* GaAl2P2As (#156), +3% biaxial strain in the (0001) plane: DFT-LDA CBM effective mass 0.12 m_e